Simulation summary

transition-state theory on rev-vdW-DF2//r2SCAN+rVV10 (no better than guessing on published processes) gives the initial uptake of MoOCl4 after the inhibitor pyridine (100 Pa; a full layer wherever it stays) on clean TiN(100) vs. a-SiO2 with 4.1 OH/nm² (precursor gas at 10 Pa) (remark: this method missed its lab check on sticking probabilities; first steps on ideal surfaces, not a film's selectivity; one patch of a glass that a learned potential made; the limits are for a further step that takes 1 s or no time; the slab has a lower form; this approach missed its lab check on selectivity; uptake on TiN(100) may be too high) a lower limit of the base-10 logarithm of the rate of uptake on TiN(100) relative to that on SiO2 at 400 °C of -1.5 and an upper bound of the log10 uptake-rate ratio of TiN(100) to SiO2 at 400 °C of 2.9.
PBEsol ΔSCF on r2SCAN+rVV10 geometries predicts that a Si atom (in a molecule with no bond to the surface; bonded to O and 3 C) of intact adsorbed SiMe3(OMe) on SiO2 (amorphous, 4.1 surface OH per nm²) (adsorbed at a surface density of 0.69 × 10¹⁴ per cm²) (remark: its lab check passed, but had no case like this; one small patch, and a learned potential made the glass; the surface is metastable, as it has a lower form) has a Si 2p3/2 core-level binding energy (CLBE, from the surface's pre-adsorption vacuum level, aligned to one measured peak) of 106.05 eV and a Si 2p3/2 CLS relative to the substrate component of -2.53 eV.
PBE0-D3(BJ)/SMD//B3LYP-D4 predicts that aqueous-phase scission of the scandium–oxygen bond in Sc(OH)F(H2O)-OSc(OH)2(H2O) (a molecular model for Sc2O3) by the F⁻ ion (3 additional explicit water molecules, 1 M etchant, pathway in which the metal first binds the incoming group) (remark: this method missed its lab check; the change with temperature is unreliable; the metal has fewer neighbors than in many solids, so may react far more easily than its film; the metal may hold too few waters; ωB97M-V's barriers on metals are below measured ones; forms with a further bridge, which can be much lower, were left out) has a log10 of the Eyring rate constant per bond (s⁻¹) at 80 °C and 1 M etchant of 6.0.
RPBE + transition-state theory with a kT/h prefactor gives a Si dangling bond (backed by two Si and one Ge, a model of the Pb1 centre) near the interface of SiO2 on strained Si0.75Ge0.25(001), lattice-matched in-plane to Si (1.0 Å into the Si0.75Ge0.25 from interface 1, total charge 0, reaction: Si• + HF → Si-F + H) (remark: one path at one site in one model; a route with other bond changes is lower; an end point may not be fully relaxed; more than one step, with one saddle converged; not checked against measurements) a log10 k_−1 (k_−1 in s⁻¹, reverse step, ZPE-corrected) at 125 °C of -0.4 and a log10 k_−1 (k_−1 in s⁻¹, reverse step, ZPE-corrected) at 400 °C of 5.3.
ωB97M-V//ωB97X-D3(BJ) predicts that the gas-phase protolysis Ir(C2H4)2Cp + HI → Ir(C2H4)2I + CpH (remark: this method missed its lab check on transition metals' reaction enthalpies) has a reaction enthalpy ΔHr (298 K) of 102.3 kJ/mol, a Gibbs free energy of reaction at 100 °C and 1 bar of 87.4 kJ/mol, a Gibbs free energy of reaction at 200 °C and 1 bar of 83.7 kJ/mol, a Gibbs free energy of reaction at 300 °C and 1 bar of 80.3 kJ/mol and a Gibbs free energy of reaction at 400 °C and 1 bar of 77.0 kJ/mol.
HISS gives one absorbed water molecule (undissociated or split into a hydroxyl pair) in an amorphous oxide with cation ratio In:Ga:Zn = 2:3:1 (remark: a learned potential made the glass; not checked against measurements, and a related check on crystals missed) a standard deviation over sites beside voids of the energy as two hydroxyls less that as the whole molecule of 0.38 eV.
r2SCAN predicts that a Hf vacancy in ferroelectric orthorhombic hafnia (N↑ − N↓ equivalent to 1 μB at q = -3 and 0 μB at q = -4, higher-lying local minimum at q = -4) (remark: one charge is never the lowest (negative U); such energies were too low in their lab check) has a vertical emission energy for radiative capture of an electron by the defect in charge state -3 of 2.25 eV, a vertical absorption energy for exciting an electron from the defect at charge -4 to the conduction band of 4.60 eV, a vertical emission energy for radiative capture of a hole by the defect in charge state -4 of 0.34 eV and a vertical hole photoionization energy of the defect in charge state -3 of 2.69 eV.
HSE06 ΔSCF on r2SCAN+rVV10 geometries predicts that a surface In atom (bonded to 6 O; 3.7 Å below the adsorbate-free surface's top heavy atom) beside reacted InEt3 (split into C4H10In (on O) and C2H5 (on In)) on bare amorphous InGaZnO4 (coverage 0.86 per nm²) (remark: its lab check passed, but had no case like this; one small patch, and a learned potential made the glass; its calibration, in a metal, may not carry over; other products may be lower) has an In 3d5/2 core-level binding energy (CLBE, from the surface's pre-adsorption vacuum level, aligned to one measured peak) of 450.58 eV.
r2SCAN+rVV10 gives Mo(CO)6 adsorbed on a full inhibitor layer of HCOOH (bound by HCOOH → CHO2* + ½ H2; 7.2 per nm²), less one molecule per cell, on bare Mo(110) surface (supercell area of 1.54 nm²) a minimum O(molecule)–Mo(surface) distance of 2.21 angstrom, a precursor Mo height relative to the top of the undisturbed layer (highest heavy atom) of 2.7 angstrom and a q_Bader of the adsorbed molecule of -0.18 e.
LDA gives wurtzite-type AlN with scandium substituted on 25% of the cation sites ((0001) film, -3% biaxial strain, one Al36Sc12N48 SQS) (remark: not checked against measurements) a c-axis longitudinal speed of sound under open-circuit conditions of 9.80 km s⁻¹.
PBEsol ΔSCF on HSE06 geometries gives a Si atom (bonded to 1 H at 1.55 Å and 3 O at 1.60 to 1.63 Å; bonded to the added H; 0.8 Å into the amorphous SiO2 from the interface) at an O vacancy with added 2 H (charge +2; 0.1 Å into the monoclinic HfO2 from the interface) in a stack of monoclinic HfO2(001) on amorphous SiO2 (remark: atoms' shifts narrowly missed their lab check; one small model of the interface; the frozen core made Si's shifts 12% too large in test molecules) a Si 2p binding energy shift with respect to the same atom without the defect of 0.69 eV, a Si 2p binding-energy shift excluding final-state screening, vs. the same atom with no defect of 0.83 eV and a core-hole screening contribution to the Si 2p shift with respect to the same atom in the absence of the defect of -0.14 eV.
r2SCAN predicts that a Σ = 5 (210)/[001] symmetric tilt grain boundary of FCC Ir has a nearest-neighbour Ir–Ir spacing (minimum) of 2.41 angstrom.
r2SCAN gives N at the (11-21)[1-100] symmetric tilt grain boundary in hcp Ru (interstitial, 1.19 solute atoms per nm²) a minimum N–Ru separation of 1.91 angstrom, a Bader-analysis charge state of the nitrogen solute (negative = electrons gained) of -1.06 e and an expansion normal to the boundary relative to the clean boundary of 0.06 angstrom.
r2SCAN+rVV10//rev-vdW-DF2 gives OH* on Si/Ti-terminated Ti5Si3(0001) (A = 1.44 nm²) (remark: not checked against measurements; run without spin, with rev-vdW-DF2's change with spin added) an integral formation energy per adsorbate at 2.1 nm⁻², H2O(g)/H2(g) references of -2.47 eV, an integral formation energy per adsorbate at 4.2 nm⁻², H2O(g)/H2(g) references of -1.89 eV and an integral formation energy per adsorbate at 6.3 nm⁻², H2O(g)/H2(g) references of -1.60 eV.
HSE06-D3(BJ)//r2SCAN+rVV10 predicts that the reaction Ru(dmbd)(CO)3 → Ru(dmbd)(CO)2* + CO (Ru(dmbd)(CO)3 = tricarbonyl(2,3-dimethylbutadiene)ruthenium) on a-Ta2O5 with an OH site density of 4.7 sites/nm² (supercell area of 1.27 nm²) (remark: not checked against measurements; one patch of a glass that a learned potential made; other bonds change too; the slab has a lower form) has an energy change of reaction from isolated reactants to adsorbed products of -0.06 eV, an overall energy change of reaction from isolated reactants to isolated products of 0.24 eV and an energy required to desorb the gaseous product of 0.29 eV.
r2SCAN+rVV10 predicts that a C atom (in C5H7O2; bonded to H and 2 C) of reacted acetylacetone (enol) (split into C5H7O2 (on Zn) and H (on O)) on hydroxylated wurtzite ZnO(0001), with 5.6 bridging OH per nm² (coverage 0.92 per nm²) (remark: the slab has an unscreened polarization field; other products may be lower) has a d_C-H of 1.08 angstrom, a shortest C-C bond distance of 1.40 angstrom, a largest bonded C–C distance of 1.41 angstrom and a height above the topmost non-hydrogen atom of the adsorbate-free surface of 2.0 angstrom.
r2SCAN gives nickel monoaluminide (Pm-3m, No. 221) (under [211] uniaxial tensile stress) a transverse strain along [01-1] at 15% tensile strain of -7.8 %, a transverse strain along [01-1] at 17.5% tensile strain of -9.1 %, a transverse strain along [01-1] at 18.1% tensile strain of -9.5 %, a transverse strain along [01-1] at 18.8% tensile strain of -9.9 %, a transverse strain along [01-1] at 20% tensile strain of -10.7 % and a transverse strain along [01-1] at 21.3% tensile strain of -11.6 %.
r2SCAN+rVV10 gives the reaction AsH3(g) → AsH2* + H* (dissociative adsorption; AsH2 goes to the Ge atom and H to the Si atom) at the two atoms of one dimer (bare Si and bare Ge) on clean Si0.5Ge0.5(001)-(2×1) at the in-plane lattice constant of Si (−2.0% strain) (surface supercell of 2.36 nm²) (remark: one random arrangement of the alloy) a ZPE correction to the transition state energy, referenced to the separated reactants of -0.05 eV and a ZPE correction to the reaction energy, separated reactants → product of 0.06 eV.
r2SCAN ΔSCF on HSE06 geometries predicts that the mean line of the regular Ge atoms inside the Ge in a stack of nitrogen-containing GeO2 on the (001) surface of germanium (remark: one small model of the interface) has a difference of the Ge 2p binding energy from that of gaseous GeH4 (the solid's counted from the valence band maximum of Ge, and the gas's from the vacuum level) of -7.46 eV.
a collision-limit estimate on r2SCAN-D4//PBE0-D3(BJ) predicts that the gas-phase reaction TaF2(OH)3 → TaF(OH)3 + F (remark: not checked against measurements) has a log10 of an upper bound on the high-pressure rate constant in s⁻¹ at 200 °C of -47.2, a log10 of an upper bound on the high-pressure rate constant in s⁻¹ at 300 °C of -35.7 and a log10 of an upper bound on the high-pressure rate constant in s⁻¹ at 400 °C of -27.6.
PW6B95-D3(BJ)//ωB97X-D3(BJ) predicts that the prereaction adduct in the vapor-phase silylation AlCl3 + SiH2Cl2 → Al(SiHCl2)Cl2 + HCl (2S+1 = 1) (remark: not checked against measurements) has a relative enthalpy at 298 K (vs. separated reactants) of -45.8 kJ/mol.
ωB97M-V//ωB97X-D3(BJ) gives electron-impact polar dissociation of AuBr gas to Br⁻ + Au⁺ (remark: not checked against measurements) a thermodynamic threshold (T = 0 K) of 8.22 eV.
r2SCAN+rVV10 gives orthorhombic Pca2_1 Hf0.5Zr0.5O2 with La and Ti on 12.5% and 6.25% of the cation sites and compensating V_O on 3.12% of the O sites (cell and ions relaxed to zero stress, single Hf13Zr13La4Ti2O62 SQS cell) a volume per cation of 34.78 Å3 and a mean displacement of the anions along the polar axis from the cubic fluorite positions of 0.215 angstrom.
scalar-relativistic ωB97M-V gives an isolated pair of neutral C and I atoms (lowest electronic state found, spin-unrestricted) (remark: unlike r2SCAN's) a net number of unpaired electrons at 0.8 Å of 1.
transition-state theory on rev-vdW-DF2//r2SCAN+rVV10 (no better than guessing on published processes) gives the initial uptake of RuO4 with no inhibitor on bare Ru(0001) versus amorphous SiO2 with 4.1 Si-CH3 per nm² (precursor gas at 10 Pa) (remark: this method missed its lab check on sticking probabilities; first steps on ideal surfaces, not a film's selectivity; one patch of a glass that a learned potential made; the slab may have a lower form; this approach missed its lab check on selectivity; uptake on Ru(0001) may be too high; uptake on methylated SiO2 may be too low) a log10 of the uptake rate on Ru(0001) over that on methylated SiO2 (150 °C) of 14.3, a log10 of the uptake rate on Ru(0001) over that on methylated SiO2 (250 °C) of 12.3 and a log10 of the uptake rate on Ru(0001) over that on methylated SiO2 (350 °C) of 11.3.
r2SCAN+rVV10 predicts that AlCl3 adsorbed on GaN(0001) with 3/4 ML F (three F per four top Ga atoms) (undissociated, 0.95 molecules/nm²) (remark: partly dissociated, with a bond stretched by over 18%; the slab has an unscreened polarization field; at best metastable, as a reacted form is lower in r2SCAN+rVV10; a bond of the surface opens) has an E_def(surface) of 2.38 eV, a molecular deformation energy on adsorption of 2.52 eV, an E_int between the deformed adsorbate and surface of -8.58 eV, a nonlocal dispersion contribution to the adsorption energy of -0.46 eV, a change in zero-point vibrational energy on adsorption of 0.04 eV and a highest harmonic vibrational frequency of the adsorbate of 718 cm⁻¹.
RPBE on rescaled r2SCAN geometries gives an unsupported 1.53-nm-thick nanosheet with (111) faces, made of cobalt disilicide (Fm-3m, No. 225) (15 atomic planes, both surfaces ending in Si 0.77 Å above the adjacent Co plane as cut) (remark: this method missed its lab check on elements' work functions) an electron work function of 5.00 eV.
r2SCAN predicts that a-In2O3 with interstitial H (180-atom supercell, sample 3) (remark: a learned potential made the glass; not checked against measurements; the RPA puts such levels lower in energy; the trap may ionise in a larger cell) has an energy of the conduction band minimum relative to the (+1/-1) transition level, between each charge state's most favourable site of -0.80 eV.
LDA predicts that wurtzite-type AlN with boron substituted on 16.7% of the cation sites ((0001) film, 0% biaxial strain, one Al40B8N48 SQS) (remark: the same calculation in r2SCAN+rVV10 missed its lab check) has a thickness coupling coefficient kt² of 5.5 %.
RPBE//r2SCAN+rVV10 gives the reaction PH3(g) → PH2* + H* (dissociative adsorption) at neighbouring atoms of two dimers in one row (bare Si and bare Si) on clean silicon (001) surface with a 2×1 reconstruction (surface supercell of 2.36 nm²) (remark: not checked against measurements; the path was followed in a higher electronic state) a ΔE_rxn from the separated reactants to the product of -1.46 eV.
transition-state theory on r2SCAN+rVV10 predicts that the reaction Si-O + H2O → Si-OH + H-O of one molecule with one Si-O bond in amorphous phase of Hf2Si2O5N2 (at one representative 1.7 Å bond, attacked Si coordinated to 3 O and 1 N, leaving O coordinated to 2 Si and 1 Hf at 121° and 127° to that bond) (remark: not checked against measurements; a learned potential made the glass; other bonds change too; includes the molecule's move from another atom, where it may react more easily; no tunnelling or back reaction) has a log10 prefactor (s⁻¹, incl. ZPE term, 25 °C) of 14.5, a log10 prefactor (s⁻¹, incl. ZPE term, 400 °C) of 13.7 and a log10 prefactor (s⁻¹, incl. ZPE term, 900 °C) of 13.4.
r2SCAN predicts that an O atom (bonded to 3 In and 2 Zn; 3.06 Å from the defect) at interstitial H (charge +1; as a hydroxyl; nearest metals Zn at 2.4 Å, Zn at 2.4 Å, Zn at 2.6 Å, Zn at 2.7 Å and Zn at 2.7 Å) in amorphous In-Zn oxide (In:Zn = 1:5) (remark: such values missed their lab check; a learned potential made the glass) has an oxygen-17 quadrupolar coupling C_Q of 3.00 MHz and an EFG tensor asymmetry of 0.40.